Computed values

stage-1 rubidium graphite, crystal structure from r²SCAN, cell edges a, b, c in order of increasing length / HSE06 + Boltzmann transport with a constant mean free path (remark: not checked against measurements) / transverse orbital magnetoresistance Δρ/ρ (averaged over three axes, with field times mean free path at 100 T nm) 1.4 % / transverse orbital magnetoresistance Δρ/ρ (averaged over three axes, with field times mean free path at 1000 T nm) 49 % / longitudinal orbital magnetoresistance Δρ/ρ (averaged over three axes, with field times mean free path at 100 T nm) 0.62 % / longitudinal orbital magnetoresistance Δρ/ρ (averaged over three axes, with field times mean free path at 1000 T nm) 16 %
Re2N (space group P63/mmc, no. 194), r2SCAN-relaxed structure / r²SCAN + Boltzmann transport with a constant mean free path (remark: not checked against measurements) / transverse orbital magnetoresistance Δρ/ρ (averaged over three axes, with field times mean free path at 100 T nm) 0.98 % / transverse orbital magnetoresistance Δρ/ρ (averaged over three axes, with field times mean free path at 1000 T nm) 23 % / longitudinal orbital magnetoresistance Δρ/ρ (averaged over three axes, with field times mean free path at 100 T nm) 0.20 % / longitudinal orbital magnetoresistance Δρ/ρ (averaged over three axes, with field times mean free path at 1000 T nm) 2.6 %
1T-platinum ditelluride, r2SCAN-relaxed structure / r²SCAN + spin-orbit coupling + Boltzmann transport with a constant mean free path (remark: not checked against measurements; without dispersion, so weakly bound layers or chains may lie too far apart) / transverse orbital magnetoresistance Δρ/ρ (averaged over three axes, with field times mean free path at 100 T nm) 1.7 % / transverse orbital magnetoresistance Δρ/ρ (averaged over three axes, with field times mean free path at 1000 T nm) 63 % / longitudinal orbital magnetoresistance Δρ/ρ (averaged over three axes, with field times mean free path at 100 T nm) 1.3 % / longitudinal orbital magnetoresistance Δρ/ρ (averaged over three axes, with field times mean free path at 1000 T nm) 47 %
MnP-type PtGe (space group Pnma), r2SCAN structure, axes b < a < c / LAK + Boltzmann transport with a constant mean free path (remark: not checked against measurements) / transverse orbital magnetoresistance Δρ/ρ (averaged over three axes, with field times mean free path at 100 T nm) 1.2 % / transverse orbital magnetoresistance Δρ/ρ (averaged over three axes, with field times mean free path at 1000 T nm) 36 % / longitudinal orbital magnetoresistance Δρ/ρ (averaged over three axes, with field times mean free path at 100 T nm) 0.48 % / longitudinal orbital magnetoresistance Δρ/ρ (averaged over three axes, with field times mean free path at 1000 T nm) 9.3 %
Ti6O (space group P-31c, no. 163), r2SCAN-relaxed structure / LAK + Boltzmann transport with a constant mean free path (remark: not checked against measurements) / transverse orbital magnetoresistance Δρ/ρ (averaged over three axes, with field times mean free path at 100 T nm) 2.8 % / transverse orbital magnetoresistance Δρ/ρ (averaged over three axes, with field times mean free path at 1000 T nm) 48 % / longitudinal orbital magnetoresistance Δρ/ρ (averaged over three axes, with field times mean free path at 100 T nm) 1.4 % / longitudinal orbital magnetoresistance Δρ/ρ (averaged over three axes, with field times mean free path at 1000 T nm) 20 %
YAu2 (space group I4/mmm, no. 139), r2SCAN-relaxed structure / HSE06 + Boltzmann transport with a constant mean free path (remark: not checked against measurements) / transverse orbital magnetoresistance Δρ/ρ (averaged over three axes, with field times mean free path at 100 T nm) 0.43 % / transverse orbital magnetoresistance Δρ/ρ (averaged over three axes, with field times mean free path at 1000 T nm) 20 % / longitudinal orbital magnetoresistance Δρ/ρ (averaged over three axes, with field times mean free path at 100 T nm) 0.24 % / longitudinal orbital magnetoresistance Δρ/ρ (averaged over three axes, with field times mean free path at 1000 T nm) 11 %
BaAg (space group Pnma), r2SCAN structure, axes b < c < a / r²SCAN + spin-orbit coupling + Boltzmann transport with a constant mean free path (remark: not checked against measurements) / transverse orbital magnetoresistance Δρ/ρ (averaged over three axes, with field times mean free path at 100 T nm) 3.5 % / transverse orbital magnetoresistance Δρ/ρ (averaged over three axes, with field times mean free path at 1000 T nm) 96 % / longitudinal orbital magnetoresistance Δρ/ρ (averaged over three axes, with field times mean free path at 100 T nm) 1.4 % / longitudinal orbital magnetoresistance Δρ/ρ (averaged over three axes, with field times mean free path at 1000 T nm) 25 %
rubidium (space group Im-3m, no. 229), r2SCAN-relaxed structure / r²SCAN + Boltzmann transport with a constant mean free path (remark: not checked against measurements) / transverse orbital magnetoresistance Δρ/ρ (averaged over three axes, with field times mean free path at 100 T nm) 0.00 % / transverse orbital magnetoresistance Δρ/ρ (averaged over three axes, with field times mean free path at 1000 T nm) 0.013 % / longitudinal orbital magnetoresistance Δρ/ρ (averaged over three axes, with field times mean free path at 100 T nm) 0.00 % / longitudinal orbital magnetoresistance Δρ/ρ (averaged over three axes, with field times mean free path at 1000 T nm) 0.006 %
MgIr2 (space group P63/mmc, no. 194), r2SCAN-relaxed structure / r²SCAN + Boltzmann transport with a constant mean free path (remark: not checked against measurements) / transverse orbital magnetoresistance Δρ/ρ (averaged over three axes, with field times mean free path at 100 T nm) 2.5 % / transverse orbital magnetoresistance Δρ/ρ (averaged over three axes, with field times mean free path at 1000 T nm) 44 % / longitudinal orbital magnetoresistance Δρ/ρ (averaged over three axes, with field times mean free path at 100 T nm) 1.1 % / longitudinal orbital magnetoresistance Δρ/ρ (averaged over three axes, with field times mean free path at 1000 T nm) 15 %
Ba3Pt4Al4 (space group Cmcm), r2SCAN structure, axes b < a < c / r²SCAN + Boltzmann transport with a constant mean free path (remark: not checked against measurements) / transverse orbital magnetoresistance Δρ/ρ (averaged over three axes, with field times mean free path at 100 T nm) 4.6 % / transverse orbital magnetoresistance Δρ/ρ (averaged over three axes, with field times mean free path at 1000 T nm) 81 % / longitudinal orbital magnetoresistance Δρ/ρ (averaged over three axes, with field times mean free path at 100 T nm) 2.1 % / longitudinal orbital magnetoresistance Δρ/ρ (averaged over three axes, with field times mean free path at 1000 T nm) 28 %
NiAs-type platinum monobismuthide, r2SCAN-relaxed structure / LAK + Boltzmann transport with a constant mean free path (remark: not checked against measurements) / transverse orbital magnetoresistance Δρ/ρ (averaged over three axes, with field times mean free path at 100 T nm) 1.2 % / transverse orbital magnetoresistance Δρ/ρ (averaged over three axes, with field times mean free path at 1000 T nm) 28 % / longitudinal orbital magnetoresistance Δρ/ρ (averaged over three axes, with field times mean free path at 100 T nm) 0.59 % / longitudinal orbital magnetoresistance Δρ/ρ (averaged over three axes, with field times mean free path at 1000 T nm) 13 %
cesium graphite (space group P6/mmm, no. 191), r2SCAN-relaxed structure / r²SCAN + Boltzmann transport with a constant mean free path (remark: not checked against measurements) / transverse orbital magnetoresistance Δρ/ρ (averaged over three axes, with field times mean free path at 100 T nm) 0.65 % / transverse orbital magnetoresistance Δρ/ρ (averaged over three axes, with field times mean free path at 1000 T nm) 28 % / longitudinal orbital magnetoresistance Δρ/ρ (averaged over three axes, with field times mean free path at 100 T nm) 0.50 % / longitudinal orbital magnetoresistance Δρ/ρ (averaged over three axes, with field times mean free path at 1000 T nm) 14 %
1T-Ta2CS2 (space group P-3m1), r2SCAN structure / r²SCAN + spin-orbit coupling + Boltzmann transport with a constant mean free path (remark: not checked against measurements; without dispersion, so weakly bound layers or chains may lie too far apart) / transverse orbital magnetoresistance Δρ/ρ (averaged over three axes, with field times mean free path at 100 T nm) 1.8 % / transverse orbital magnetoresistance Δρ/ρ (averaged over three axes, with field times mean free path at 1000 T nm) 58 % / longitudinal orbital magnetoresistance Δρ/ρ (averaged over three axes, with field times mean free path at 100 T nm) 1.6 % / longitudinal orbital magnetoresistance Δρ/ρ (averaged over three axes, with field times mean free path at 1000 T nm) 26 %
Hf3As2 (space group Pnma, no. 62), r²SCAN geometry, b < c < a setting / LAK + Boltzmann transport with a constant mean free path (remark: not checked against measurements) / transverse orbital magnetoresistance Δρ/ρ (averaged over three axes, with field times mean free path at 100 T nm) 2.7 % / transverse orbital magnetoresistance Δρ/ρ (averaged over three axes, with field times mean free path at 1000 T nm) 50 % / longitudinal orbital magnetoresistance Δρ/ρ (averaged over three axes, with field times mean free path at 100 T nm) 1.2 % / longitudinal orbital magnetoresistance Δρ/ρ (averaged over three axes, with field times mean free path at 1000 T nm) 18 %
BaMg2Ge2 (space group I4/mmm, no. 139), r2SCAN-relaxed structure / PBEsol + Boltzmann transport with a constant mean free path (remark: not checked against measurements) / transverse orbital magnetoresistance Δρ/ρ (averaged over three axes, with field times mean free path at 100 T nm) 2.8 % / transverse orbital magnetoresistance Δρ/ρ (averaged over three axes, with field times mean free path at 1000 T nm) 86 % / longitudinal orbital magnetoresistance Δρ/ρ (averaged over three axes, with field times mean free path at 100 T nm) 0.94 % / longitudinal orbital magnetoresistance Δρ/ρ (averaged over three axes, with field times mean free path at 1000 T nm) 12 %
Pt3Sb2 (space group Ibam), r2SCAN structure, axes c < a < b / LAK + Boltzmann transport with a constant mean free path (remark: not checked against measurements) / transverse orbital magnetoresistance Δρ/ρ (averaged over three axes, with field times mean free path at 100 T nm) 2.2 % / transverse orbital magnetoresistance Δρ/ρ (averaged over three axes, with field times mean free path at 1000 T nm) 65 % / longitudinal orbital magnetoresistance Δρ/ρ (averaged over three axes, with field times mean free path at 100 T nm) 0.89 % / longitudinal orbital magnetoresistance Δρ/ρ (averaged over three axes, with field times mean free path at 1000 T nm) 17 %